First-principles data

Calculations on Bi2InSbTe6 (Pm) with PBE+D3(BJ) yield a lattice constant a of 7.439 Å, a lattice constant b of 4.338 Å, a lattice constant c of 10.25 Å, a density of 7.320 g/cm³, a mean distance to the nearest neighbour of 3.027 Å and a β of the conventional cell of 103.1 °.
With DFT-PBEsol, we obtain for a two-dimensional structure of gallium selenide a lattice constant a of 3.755 Å and a height between the outermost atoms of 4.809 Å.
Calculations on Pt (Fm-3m) with DFT-PBE yield a lattice constant a of 3.968 Å, a density of 20.74 g/cm³, a mean distance to the nearest neighbour of 2.806 Å and a shortest distance between two atoms of 2.806 Å. When it is measured, a = 3.924 Å (fcc) and the density is 21.4 g/cm³ (at STP).
With DFT-PBE, we obtain for Cd substituting for In in AgZn2InSe4 (P1) (1 in 4) a lattice constant a of 4.128 Å, a lattice constant b of 7.287 Å, a lattice constant c of 7.325 Å, a mean distance from the doped site to its 4 nearest neighbours of 2.652 Å and a change in volume per atom of -0.506 %.